DFT results

| Formula | Space group | Method | Result |
|---|---|---|---|
| K2NaMnF6 | I4/mmm | r2SCAN+U | site moments (Mn) 3.29 μB |
| Cr2Pt6B | Fm-3m | r2SCAN | site moments (Cr) 3.52 μB; site moments (Pt) 0.04 μB |
| Ni3Ga2S2 | R-3m | r2SCAN | site moments (Ni) 0.13 μB |
| RhPd5Pt6 | Immm | r2SCAN | site moments (Rh) 1.21 μB |
| CaLa2Mg5 | I4/mmm | r2SCAN | site moments (La) 0.10 μB |
| YMn2O6 | P-31m | r2SCAN+U | site moments (Mn) 2.52 μB; site moments (O) -0.13 μB |
| Cs4TlCe3Se8 | R-3m | r2SCAN+rVV10 | site moments (Ce) 0.77 μB |
| TiPdBi | I4/mmm | r2SCAN | site moments (Ti) 0.83 μB; site moments (Pd) 0.07 μB |
| TlPuSn2Br8 | P2/m | r2SCAN+rVV10 | site moments (Pu) 4.81 μB |
| Rh5Pt12Ag | C2/m | r2SCAN | site moments (Ag) 0.04 μB |
| CrGeTe6 | C2/m | r2SCAN+rVV10 | site moments (Cr) 3.05 μB |
| Y2Co(SO4)2(TeO3)2 | P-1 | r2SCAN+U | site moments (Co) 2.62 μB |